Relaxed structures from a DFT study of interstitial Ru at the 30° Shockley partial in Si (Fd-3m)

They can include metastable forms and reference structures, such as a clean host or a free molecule. Learned potentials proposed many of the starting structures, and made any amorphous part.

The defect in the dipole's cell (RuSi576, charge +2, net moment 1.2 μB), relaxed in r2SCAN:
577
Lattice="20.5541 -18.8822 0.9265 19.5229 18.8822 -0.7957 0 0 15.3992" pbc="T T T"
Si 11.986 9.018 -0.333
Si 27.566 9.828 -0.262
Si 16.499 5.889 -0.156
Si 25.383 6.672 -0.175
Si 25.362 9.022 -0.183
Si 14.226 9.796 -0.213
Si 14.251 12.163 -0.214
Si 21.02 2.743 -0.05
Si 16.551 3.533 -0.089
Si 23.229 3.531 -0.075
Si 23.173 5.885 -0.126
Si 18.725 6.666 -0.126
Si 18.706 9.024 -0.141
Si 20.93 9.806 -0.135
Si 20.939 12.164 -0.104
Si 16.497 12.934 -0.117
Si 23.158 12.95 -0.13
Si 16.563 15.291 -0.066
Si 23.195 15.307 -0.059
Si 18.807 16.111 -0.013
Si 12.378 -0.407 0.141
Si 14.551 0.392 0.066
Si 21.122 0.389 0.057
Si 25.746 -2.747 0.233
Si 30.166 -3.5 0.333
Si 12.421 -2.773 0.267
Si 10.286 -6.029 0.44
Si 10.283 -3.721 0.439
Si 30.282 -5.876 0.466
Si 8.047 -6.722 0.558
Si 32.392 -2.805 0.629
Si 5.878 -2.77 0.674
Si 5.954 -0.39 0.852
Si 3.789 0.412 0.95
Si 39.541 -0.404 1.089
Si 37.349 0.427 1.129
Si 4.064 2.765 1.171
Si 6.332 3.529 1.246
Si 6.373 5.892 1.319
Si 32.886 -0.582 1.395
Si 33.103 3.644 1.424
Si 33.131 5.978 1.488
Si 8.622 6.639 1.515
Si 28.7 6.724 1.611
Si 28.687 9.061 1.635
Si 10.862 9.817 1.563
Si 9.186 -0.62 1.718
Si 10.949 2.696 1.679
Si 30.922 2.847 1.664
Si 13.135 5.88 1.674
Si 26.506 5.898 1.738
Si 15.355 9.031 1.729
Si 24.353 2.746 1.849
Si 13.173 3.517 1.758
Si 26.552 3.544 1.787
Si 19.843 5.883 1.808
Si 15.365 6.668 1.753
Si 22.06 6.664 1.799
Si 22.037 9.018 1.787
Si 17.588 9.807 1.78
Si 24.253 9.8 1.751
Si 17.61 12.167 1.812
Si 24.254 12.15 1.778
Si 19.838 12.955 1.83
Si 28.873 -0.371 1.937
Si 24.484 0.392 1.934
Si 17.68 2.747 1.859
Si 19.898 3.527 1.864
Si 19.887 15.313 1.911
Si 22.113 16.11 1.887
Si 15.596 -0.396 2.04
Si 22.276 -0.397 1.972
Si 11.246 0.372 2.038
Si 17.803 0.394 2
Si 17.975 -16.091 2.098
Si 20.2 -15.307 2.088
Si 20.176 -3.53 2.108
Si 22.393 -2.75 2.11
Si 15.724 -2.749 2.127
Si 20.244 -12.95 2.16
Si 22.473 -12.173 2.172
Si 15.825 -12.143 2.213
Si 15.822 -9.795 2.237
Si 22.486 -9.813 2.198
Si 18.039 -9.018 2.197
Si 24.718 -9.04 2.241
Si 18.015 -6.665 2.181
Si 24.703 -6.677 2.214
Si 13.569 -5.899 2.246
Si 20.233 -5.885 2.168
Si 13.525 -3.546 2.194
Si 26.884 -3.529 2.199
Si 26.934 -5.893 2.286
Si 9.169 -2.879 2.33
Si 29.106 -2.706 2.255
Si 30.97 0.58 2.287
Si 29.186 -9.864 2.392
Si 11.386 -9.058 2.355
Si 11.373 -6.72 2.376
Si 31.411 -6.69 2.431
Si 6.942 -5.954 2.502
Si 6.962 -3.615 2.549
Si 33.471 -3.638 2.498
Si 33.671 -5.957 2.642
Si 7.258 0.369 2.701
Si 36.197 -2.716 2.831
Si 2.718 -0.404 2.868
Si 0.528 0.406 2.927
Si 36.385 -0.369 3.105
Si 34.166 0.644 3.222
Si 7.478 2.709 3.154
Ru 34.178 -1.615 3.317
Si 34.208 2.954 3.347
Si 32.025 6.728 3.438
Si 9.749 3.435 3.536
Si 29.796 3.719 3.539
Si 9.752 5.825 3.474
Si 29.788 6.028 3.544
Si 11.989 9.031 3.521
Si 11.987 6.65 3.571
Si 14.227 9.822 3.638
Si 27.582 9.813 3.588
Si 14.317 2.739 3.724
Si 27.659 2.77 3.712
Si 16.493 5.886 3.694
Si 23.183 5.884 3.721
Si 18.72 6.666 3.724
Si 25.395 6.675 3.672
Si 18.706 9.024 3.708
Si 25.368 9.026 3.666
Si 20.929 9.808 3.714
Si 14.255 12.198 3.67
Si 20.945 12.167 3.745
Si 16.501 12.959 3.736
Si 23.167 12.953 3.718
Si 27.72 0.402 3.829
Si 21.028 2.745 3.797
Si 16.543 3.528 3.763
Si 23.238 3.529 3.772
Si 23.218 15.311 3.785
Si 18.957 -0.392 3.915
Si 25.539 -0.396 3.902
Si 14.439 0.389 3.947
Si 21.164 0.391 3.894
Si 16.598 15.319 3.857
Si 18.827 16.115 3.869
Si 21.277 -16.108 4.01
Si 23.519 -15.318 4.029
Si 19.056 -2.746 4.023
Si 12.225 -0.425 4.047
Si 16.937 -15.271 4.063
Si 23.576 -12.958 4.102
Si 16.93 -12.919 4.126
Si 19.152 -12.152 4.095
Si 19.15 -9.797 4.121
Si 21.374 -9.024 4.121
Si 21.351 -6.668 4.102
Si 16.902 -5.886 4.107
Si 23.577 -5.893 4.125
Si 16.847 -3.534 4.051
Si 23.521 -3.537 4.056
Si 12.413 -2.77 4.124
Si 25.742 -2.744 4.092
Si 25.818 -12.188 4.162
Si 25.839 -9.821 4.18
Si 14.713 -9.02 4.172
Si 14.691 -6.671 4.16
Si 28.081 -6.669 4.237
Si 30.329 -3.483 4.226
Si 12.507 -9.823 4.253
Si 28.079 -9.047 4.292
Si 10.243 -5.909 4.296
Si 30.323 -5.865 4.332
Si 10.223 -3.549 4.303
Si 8.045 -6.723 4.41
Si 5.92 -2.789 4.515
Si 6.134 -0.427 4.639
Si 30.95 0.646 4.725
Si 32.552 -2.681 4.754
Si 3.926 0.395 4.753
Si 39.514 -0.398 4.983
Si 4.086 2.759 5.01
Si 37.335 0.446 5.086
Si 6.348 3.522 5.079
Si 32.963 -0.387 5.174
Si 6.386 5.89 5.161
Si 33.118 3.662 5.324
Si 30.924 2.89 5.385
Si 33.139 5.993 5.352
Si 8.631 6.646 5.36
Si 10.873 9.84 5.42
Si 10.922 2.683 5.544
Si 13.126 5.871 5.527
Si 28.699 6.721 5.511
Si 28.688 9.059 5.509
Si 13.158 3.503 5.612
Si 26.547 3.547 5.638
Si 26.502 5.9 5.595
Si 15.359 6.664 5.601
Si 22.062 6.664 5.644
Si 15.353 9.03 5.574
Si 22.037 9.018 5.635
Si 17.588 9.806 5.628
Si 24.252 9.798 5.6
Si 24.249 12.147 5.632
Si 29 -0.353 5.689
Si 17.684 2.748 5.703
Si 24.349 2.747 5.707
Si 19.901 3.529 5.71
Si 19.845 5.884 5.654
Si 17.612 12.167 5.66
Si 19.843 12.953 5.679
Si 22.141 16.111 5.737
Si 15.631 -0.396 5.844
Si 22.254 -0.398 5.848
Si 17.828 0.395 5.82
Si 24.455 0.393 5.824
Si 19.921 15.311 5.769
Si 17.971 -16.076 5.995
Si 20.199 -15.298 5.952
Si 20.245 -12.942 6.017
Si 22.474 -12.163 6.027
Si 18.014 -6.662 6.036
Si 20.231 -5.885 6.021
Si 13.531 -3.551 6.042
Si 20.174 -3.53 5.961
Si 26.924 -3.51 6.041
Si 22.391 -2.75 5.963
Si 15.728 -2.75 5.968
Si 11.089 0.352 5.987
Si 15.833 -12.135 6.069
Si 15.825 -9.788 6.09
Si 22.49 -9.804 6.05
Si 18.042 -9.014 6.051
Si 24.723 -9.029 6.093
Si 24.715 -6.665 6.064
Si 13.574 -5.903 6.089
Si 26.95 -5.877 6.135
Si 29.17 -2.689 6.104
Si 29.199 -9.853 6.244
Si 11.386 -9.061 6.183
Si 11.376 -6.724 6.177
Si 31.443 -6.66 6.304
Si 9.143 -2.869 6.308
Si 6.935 -5.956 6.357
Si 6.943 -3.619 6.429
Si 33.687 -5.897 6.513
Si 33.739 -3.528 6.614
Si 35.999 -2.748 6.682
Si 2.79 -0.403 6.67
Si 0.6 0.407 6.747
Si 7.091 0.398 6.654
Si 9.142 -0.617 6.963
Si 36.168 -0.389 6.964
Si 7.449 2.727 7.024
Si 33.971 0.446 7.13
Si 34.169 2.806 7.21
Si 9.745 5.831 7.327
Si 32.025 6.736 7.299
Si 9.732 3.443 7.391
Si 29.852 3.553 7.397
Si 29.83 5.913 7.397
Si 11.983 6.649 7.422
Si 11.991 9.028 7.371
Si 27.567 9.826 7.438
Si 16.499 5.89 7.54
Si 25.384 6.672 7.524
Si 25.362 9.021 7.516
Si 14.23 9.809 7.489
Si 14.258 12.177 7.51
Si 27.858 0.418 7.631
Si 14.331 2.739 7.57
Si 21.02 2.744 7.647
Si 27.663 2.765 7.556
Si 16.551 3.533 7.609
Si 23.229 3.532 7.623
Si 23.173 5.885 7.572
Si 18.725 6.668 7.572
Si 18.706 9.026 7.558
Si 20.93 9.805 7.565
Si 20.94 12.163 7.598
Si 23.159 12.949 7.571
Si 16.498 12.957 7.582
Si 23.203 15.306 7.648
Si 25.642 -0.393 7.724
Si 16.562 15.318 7.664
Si 18.805 16.11 7.693
Si 12.379 -0.407 7.84
Si 18.916 -0.393 7.775
Si 14.551 0.392 7.765
Si 21.122 0.39 7.752
Si 21.298 -16.107 7.858
Si 16.868 -15.29 7.931
Si 23.536 -15.318 7.87
Si 23.585 -12.958 7.946
Si 16.836 -3.531 7.902
Si 23.534 -3.532 7.899
Si 19.044 -2.746 7.872
Si 25.764 -2.743 7.933
Si 16.913 -12.936 7.985
Si 19.137 -12.162 7.95
Si 25.827 -12.19 8.006
Si 19.148 -9.805 7.972
Si 25.845 -9.821 8.027
Si 14.707 -9.023 8.026
Si 21.372 -9.026 7.972
Si 14.68 -6.674 8.014
Si 21.354 -6.668 7.951
Si 16.892 -5.885 7.959
Si 23.581 -5.89 7.973
Si 12.421 -2.774 7.966
Si 12.491 -9.803 8.109
Si 28.083 -9.04 8.14
Si 28.086 -6.659 8.09
Si 10.287 -6.031 8.141
Si 10.283 -3.723 8.139
Si 30.333 -3.445 8.119
Si 30.321 -5.836 8.188
Si 8.047 -6.724 8.258
Si 5.884 -2.771 8.378
Si 32.6 -2.715 8.532
Si 5.958 -0.39 8.553
Si 3.794 0.414 8.653
Si 39.558 -0.405 8.786
Si 37.367 0.404 8.852
Si 4.068 2.768 8.872
Si 6.335 3.532 8.945
Si 32.831 -0.384 9.039
Si 6.378 5.896 9.019
Si 33.115 3.62 9.17
Si 33.134 5.958 9.202
Si 8.626 6.648 9.214
Si 28.7 6.722 9.318
Si 28.687 9.06 9.338
Si 10.873 9.837 9.267
Si 9.187 -0.621 9.419
Si 10.949 2.696 9.377
Si 30.91 2.873 9.366
Si 13.135 5.878 9.372
Si 26.505 5.899 9.438
Si 15.367 6.663 9.45
Si 15.358 9.024 9.424
Si 24.35 2.747 9.547
Si 13.173 3.516 9.457
Si 26.549 3.545 9.486
Si 19.843 5.882 9.506
Si 22.061 6.664 9.499
Si 22.038 9.018 9.487
Si 17.587 9.809 9.479
Si 24.254 9.799 9.451
Si 24.254 12.149 9.478
Si 17.605 12.17 9.51
Si 19.834 12.953 9.53
Si 28.835 -0.376 9.641
Si 24.478 0.393 9.63
Si 17.68 2.747 9.557
Si 19.899 3.527 9.563
Si 19.886 15.311 9.612
Si 22.112 16.108 9.59
Si 15.597 -0.396 9.739
Si 22.272 -0.397 9.668
Si 11.247 0.371 9.737
Si 17.804 0.395 9.699
Si 17.969 -16.108 9.82
Si 20.194 -15.313 9.793
Si 20.171 -3.531 9.803
Si 22.387 -2.751 9.8
Si 15.724 -2.749 9.827
Si 20.243 -12.955 9.863
Si 22.472 -12.175 9.873
Si 15.821 -12.145 9.924
Si 15.821 -9.797 9.941
Si 22.486 -9.815 9.899
Si 18.037 -9.019 9.899
Si 24.718 -9.039 9.94
Si 18.013 -6.666 9.881
Si 24.704 -6.677 9.913
Si 13.569 -5.898 9.947
Si 20.23 -5.886 9.866
Si 13.525 -3.546 9.894
Si 26.896 -3.528 9.899
Si 26.934 -5.891 9.985
Si 9.172 -2.879 10.031
Si 29.12 -2.705 9.97
Si 30.894 0.614 9.985
Si 29.198 -9.853 10.093
Si 11.386 -9.058 10.062
Si 11.373 -6.72 10.079
Si 31.447 -6.664 10.145
Si 6.942 -5.956 10.203
Si 33.694 -5.908 10.35
Si 6.966 -3.617 10.252
Si 33.747 -3.543 10.426
Si 7.258 0.368 10.402
Si 36.013 -2.773 10.523
Si 2.72 -0.405 10.568
Si 0.53 0.402 10.629
Si 36.291 -0.421 10.764
Si 34.127 0.376 10.892
Si 7.479 2.708 10.853
Si 34.201 2.76 11.039
Si 32.028 6.717 11.146
Si 9.748 3.433 11.234
Si 9.751 5.822 11.172
Si 11.989 9.022 11.218
Si 29.793 3.716 11.255
Si 29.788 6.025 11.253
Si 11.986 6.643 11.27
Si 14.229 9.798 11.336
Si 27.581 9.812 11.29
Si 14.317 2.738 11.423
Si 27.652 2.772 11.413
Si 16.494 5.884 11.393
Si 23.183 5.883 11.421
Si 18.721 6.664 11.422
Si 25.394 6.674 11.372
Si 18.706 9.022 11.405
Si 25.368 9.025 11.366
Si 20.929 9.807 11.414
Si 14.254 12.162 11.351
Si 20.943 12.166 11.444
Si 16.49 12.95 11.438
Si 23.166 12.952 11.418
Si 27.69 0.406 11.53
Si 21.028 2.744 11.497
Si 16.544 3.526 11.462
Si 23.238 3.529 11.473
Si 16.539 15.31 11.527
Si 23.218 15.31 11.484
Si 18.782 16.106 11.549
Si 18.957 -0.392 11.615
Si 25.519 -0.397 11.602
Si 14.44 0.389 11.646
Si 21.164 0.391 11.594
Si 21.278 -16.113 11.712
Si 23.519 -15.32 11.729
Si 23.502 -3.543 11.746
Si 19.056 -2.746 11.721
Si 12.226 -0.424 11.747
Si 16.882 -15.311 11.765
Si 16.918 -12.953 11.827
Si 23.576 -12.961 11.801
Si 19.136 -12.169 11.795
Si 19.143 -9.811 11.82
Si 21.366 -9.033 11.819
Si 21.343 -6.675 11.8
Si 16.901 -5.887 11.807
Si 23.567 -5.899 11.821
Si 16.847 -3.534 11.751
Si 12.415 -2.769 11.825
Si 25.714 -2.748 11.772
Si 25.817 -12.189 11.861
Si 25.839 -9.822 11.878
Si 14.711 -9.02 11.874
Si 14.69 -6.672 11.86
Si 28.081 -6.667 11.935
Si 12.508 -9.831 11.957
Si 28.078 -9.045 11.989
Si 10.242 -5.908 11.997
Si 30.317 -5.849 12.025
Si 10.225 -3.548 12.004
Si 30.327 -3.462 11.951
Si 8.045 -6.723 12.111
Si 5.92 -2.79 12.215
Si 32.61 -2.734 12.324
Si 6.131 -0.428 12.34
Si 30.934 0.601 12.44
Si 3.922 0.392 12.454
Si 39.495 -0.408 12.672
Si 37.304 0.396 12.743
Si 4.085 2.756 12.71
Si 32.979 -0.419 12.788
Si 6.346 3.519 12.778
Si 6.382 5.886 12.859
Si 33.135 3.596 12.987
Si 33.143 5.941 13.046
Si 30.93 2.857 13.086
Si 8.628 6.639 13.058
Si 10.867 9.826 13.114
Si 10.921 2.682 13.243
Si 13.125 5.866 13.225
Si 28.699 6.72 13.216
Si 28.688 9.058 13.211
Si 13.158 3.5 13.312
Si 26.546 3.548 13.34
Si 26.501 5.9 13.297
Si 15.359 6.656 13.303
Si 22.062 6.664 13.344
Si 15.355 9.018 13.273
Si 22.036 9.017 13.335
Si 17.588 9.798 13.327
Si 24.252 9.798 13.3
Si 24.249 12.147 13.331
Si 28.968 -0.357 13.383
Si 17.685 2.748 13.404
Si 24.347 2.747 13.408
Si 19.901 3.528 13.41
Si 19.845 5.883 13.354
Si 17.609 12.156 13.354
Si 19.837 12.952 13.378
Si 19.899 15.311 13.448
Si 22.127 16.109 13.427
Si 15.632 -0.396 13.544
Si 17.83 0.395 13.521
Si 24.449 0.393 13.53
Si 20.181 -15.317 13.648
Si 22.251 -0.399 13.551
Si 17.954 -16.115 13.675
Si 20.235 -12.959 13.714
Si 22.464 -12.175 13.725
Si 22.481 -9.816 13.748
Si 18.037 -9.021 13.749
Si 18.011 -6.668 13.735
Si 20.228 -5.888 13.72
Si 13.533 -3.55 13.742
Si 20.17 -3.533 13.66
Si 26.858 -3.526 13.721
Si 22.386 -2.753 13.66
Si 15.731 -2.749 13.668
Si 11.089 0.352 13.686
Si 15.823 -12.148 13.761
Si 15.82 -9.799 13.788
Si 24.713 -9.04 13.79
Si 24.699 -6.678 13.76
Si 13.574 -5.901 13.789
Si 26.929 -5.891 13.826
Si 29.069 -2.7 13.753
Si 29.193 -9.863 13.94
Si 11.385 -9.059 13.88
Si 11.376 -6.723 13.876
Si 31.427 -6.677 13.987
Si 9.143 -2.869 14.008
Si 6.935 -5.956 14.056
Si 6.943 -3.619 14.129
Si 33.676 -5.933 14.186
Si 33.714 -3.577 14.231
Si 35.97 -2.768 14.381
Si 2.776 -0.405 14.368
Si 0.58 0.399 14.44
Si 7.09 0.397 14.353
Si 36.152 -0.406 14.649
Si 9.141 -0.617 14.662
Si 7.447 2.725 14.723
Si 33.94 0.364 14.84
Si 34.157 2.745 14.902
Si 9.742 5.827 15.026
Si 32.026 6.73 14.977
Si 9.731 3.441 15.091
Si 29.861 3.537 15.094
Si 29.834 5.902 15.097
Si 11.982 6.641 15.121
Si 27.861 0.419 15.336
Si 14.33 2.739 15.27
Si 27.666 2.765 15.258
Si 25.644 -0.395 15.429
Si 18.916 -0.394 15.477
Si 21.292 -16.114 15.55
Si 16.85 -15.313 15.611
Si 23.53 -15.325 15.567
Si 23.578 -12.966 15.644
Si 19.129 -12.172 15.645
Si 21.35 -6.672 15.65
Si 16.839 -3.531 15.603
Si 23.522 -3.535 15.602
Si 19.047 -2.747 15.575
Si 16.904 -12.954 15.673
Si 25.819 -12.201 15.704
Si 19.143 -9.813 15.67
Si 25.832 -9.835 15.725
Si 14.706 -9.025 15.721
Si 21.367 -9.031 15.67
Si 14.681 -6.675 15.712
Si 16.892 -5.886 15.658
Si 23.577 -5.893 15.672
Si 12.491 -9.807 15.8
Si 28.068 -9.062 15.837
Si 28.054 -6.688 15.782
